Au1 Co2 Sc5 [Fmmm, #69], point defect Cu_Au, 1 in 4 / r2SCAN+rVV10 / energy of substitution: 1.65 eV
CaZnIn5 [P4/mmm], Au substituting for Zn, 1 in 4 / hybrid DFT (HSE06) / energy of substitution: -0.72 eV
rock salt ZrC, point defect Ce_Zr, 1 in 16 / DFT (LDA) (remark: doubtful: it includes the strain energy of another functional's geometry) / energy of substitution: 2.80 eV
Al2 Pt1 V1 [P4/mmm, #123], point defect Au_Pt, 1 in 8 / DFT (r2SCAN) / energy of substitution: 1.29 eV
Fe2 Si1 [P3̄m1, #164], point defect Cd_Si, 1 in 12 / DFT (PBEsol) / energy of substitution: 3.55 eV
Pb2 Se1 Te1 [Pm, #6], point defect Bi_Te (site 3 of 3), 1 in 6 / SOGGA / energy of substitution: 1.28 eV
As2 Ga1 In2 Sb1 [I4̄m2, #119], point defect Cd_In, 1 in 10 / PET-OMat-S (machine-learned potential) / energy of substitution: 0.35 eV
Ga3Al2P4Sb [Cm], Sn substituting for Al (next to 4 P), 1 in 6 / SCAN+rVV10 (remark: doubtful: it includes the strain energy of another functional's geometry) / energy of substitution: 2.44 eV